First-principles data

wurtzite cadmium(II) selenide, applied [11-20]–[0001] shear of +4.5% by TPSS → hole effective mass mh* harmonically averaged over directions 0.232 mₑ, strain energy Es 2.333 meV per atom, shear stress 0.556 GPa; vs observed: unstrained CdSe (P63mc): hole mass = 0.6 m_e
Cs2NaYbCl6 in Fm-3m, -2.4% biaxial strain in the (001) plane by DFT (PBEsol) (remark: doubtful) → hole effective mass mh* harmonically averaged over directions 1.551 mₑ
Be4MgTe5 in I-4m2 by r2SCAN meta-GGA → hole effective mass mh* harmonically averaged over directions 0.389 mₑ, median energy of optical excitations 5.606 eV
P8Se11O in P1 by r2SCAN+D3(BJ) (remark: doubtful) → hole effective mass mh* harmonically averaged over directions 1.828 mₑ
AlGaP2Te4Se4 in P1, +1% uniaxial strain along [100], other dimensions held by GLLB-SC (remark: doubtful) → hole effective mass mh* harmonically averaged over directions 0.794 mₑ
SrCaHf2O6 in P4/mmm, lattice fixed to that of SrPbHf2O6 by r2SCAN meta-GGA (remark: doubtful) → hole effective mass mh* harmonically averaged over directions 1.274 mₑ
Na3CrBr6 in P-31c by DFT (PBEsol) → hole effective mass mh* harmonically averaged over directions 6.266 mₑ, polycrystalline shear modulus in the Voigt-Reuss-Hill approximation 6.46 GPa, Hill-averaged Young's modulus 17.22 GPa, elastic stiffness constant C11 26.14 GPa, elastic stiffness constant C12 15.53 GPa, elastic stiffness constant C13 11.59 GPa
La2GeBr2 in P-3m1 by r2SCAN+D3(BJ) (remark: doubtful) → hole effective mass mh* harmonically averaged over directions 0.966 mₑ
SnHg3S4 in P-43m, under biaxial strain of +2% in the (001) plane, other dimensions fixed by r2SCAN meta-GGA (remark: doubtful) → hole effective mass mh* harmonically averaged over directions 0.992 mₑ
CdSnMg2Te4 in I-4 by DFT-LDA → hole effective mass mh* harmonically averaged over directions 0.522 mₑ
polar orthorhombic hafnium dioxide in Pca2_1 by mBJ → hole effective mass mh* harmonically averaged over directions 2.117 mₑ
keatite (silicon dioxide) in P4_32_12, uniaxial ε_[110] = -4.5%, ε⊥ = 0 by DFT (PBEsol) (remark: doubtful) → hole effective mass mh* harmonically averaged over directions 3.639 mₑ, strain energy Es 13.88 meV per atom
indium(II) sulfide (InS) in Pnnm, ε_[001] = +0.5%, uniaxial by GLLB-SC → hole effective mass mh* harmonically averaged over directions 0.822 mₑ
MgLa2SiO6 in R-3, under biaxial strain of -3.6% in the (0001) plane, other dimensions fixed by SCAN (remark: doubtful) → hole effective mass mh* harmonically averaged over directions 1.758 mₑ
BaGa4O7 in Pmn2_1 by DFT (PBEsol) → hole effective mass mh* harmonically averaged over directions 2.528 mₑ
C3A (Ca3Al2O6) in I4/mmm by r2SCAN meta-GGA → hole effective mass mh* harmonically averaged over directions 1.038 mₑ
Sr2BiSbO4BrCl in Pm, external pressure of 2 GPa by TPSS → hole effective mass mh* harmonically averaged over directions 1.441 mₑ
C2Cl6Zn in P21/c, at 2 GPa by r2SCAN+D3(BJ) (remark: doubtful) → hole effective mass mh* harmonically averaged over directions 1.551 mₑ
zinc aluminate spinel, applied [001]–[110] shear of +4.5% by r2SCAN meta-GGA → hole effective mass mh* harmonically averaged over directions 0.921 mₑ, strain energy Es 8.958 meV per atom, shear stress 6.744 GPa
Ba3SrPb2O6 in P-3m1 by EV93 (remark: doubtful) → hole effective mass mh* harmonically averaged over directions 6.104 mₑ
carbon ditelluride (CTe2) in Pbcn, under biaxial strain of +2.4% in the (001) plane, other dimensions fixed by rVV10 → hole effective mass mh* harmonically averaged over directions 0.463 mₑ, strain energy Es 2.572 meV per atom, mean biaxial stress (tension positive) 0.474 GPa
Ga2Al4AsP5 in P3m1 by r2SCAN meta-GGA → hole effective mass mh* harmonically averaged over directions 0.356 mₑ, polycrystalline shear modulus in the Voigt-Reuss-Hill approximation 52.14 GPa, Hill-averaged Young's modulus 130.4 GPa, elastic stiffness constant C11 165.7 GPa, elastic stiffness constant C12 52.90 GPa
BaSr2Lu2O6 in I4/mmm by DFT (PBEsol) → hole effective mass mh* harmonically averaged over directions 1.617 mₑ
BeP2 in P21/c, at 5 GPa by r2SCAN meta-GGA → hole effective mass mh* harmonically averaged over directions 0.404 mₑ